Computed values

PBEsol gives TiPdSi (P4/nmm) a lowest zone-center optical phonon frequency (negative if imaginary) of 69.36 cm^-1, a power reflection coefficient at 589 nm of 54.69 %, a n(589 nm) of 2.664, an imaginary refractive index (589 nm) of 3.177, a n(193 nm) of 1.580 and an imaginary refractive index (193 nm) of 2.236. LDA gives tetragonal InRb2H5 (P4/mmm) a lowest zone-center optical phonon frequency (negative if imaginary) of 52.28 cm^-1. HSE06 predicts that HfCr6P4 (P-6m2) has a lowest zone-center optical phonon frequency (negative if imaginary) of -59.96 cm^-1. PBEsol predicts that Rh6Pt (C2/m) has a lowest zone-center optical phonon frequency (negative if imaginary) of 136.9 cm^-1.